First-principles data

Compound, Space group, Case, Functional, Remark, Result
tetragonal V2FeSi2, P4/mbm, -, DFT-r2SCAN, doubtful, energy of formation -0.39 eV/atom
monoclinic Pt2Ta3ZrGe4, Cm, uniaxial strain ε = -0.5% along [001], DFT-r2SCAN, -, volume 16.8 Å³/atom
tetragonal Ir3FeTa4, I4/mmm, -, DFT-HSE06, -, calculated band gap 0.00 eV
tetragonal Co2UGe2, I4/mmm, biaxially strained by +2.4% in the (001) plane, DFT-PBEsol, doubtful, net moment 0.58 μB/atom